Computed values

Compound & Symmetry & Functional & Result \\
\hline
Cs2BeS2 & Ibam & hybrid DFT (HSE06) & theoretical minimum vertical gap between the valence and conduction bands 4.00 eV \\
Li4Cu2PdO5 & Pmmm & DFT (r2SCAN) & volume per atom 10.6 Å^3/atom \\
KLu$_3$O$_5$ & Cmcm, no. 63 & DFT (PBE) & theoretical band gap 3.25 eV \\
FeH$_5$LiTh & P$\bar{4}$m2, no. 115 & DFT (r2SCAN) & volume per atom 9.8 Å^3/atom \\
LiNi$_2$O$_4$ & R$\bar{3}$m, no. 166 & r²SCAN+U & ρ 4.78 g/cm^3; decomposition energy (negative if stable) 26 meV atom⁻¹ \\
NaCrTcO4 & Cmc21 & r²SCAN+U & magnetic moment 0.00 μ_B/atom \\
AcCl$_3$I & P$\bar{1}$, no. 2 & hybrid DFT (HSE06) & theoretical minimum vertical gap between the valence and conduction bands 2.73 eV \\
TiTaMoB6 & P-6m2 & DFT (r2SCAN) & magnetic moment 0.00 μ_B/atom \\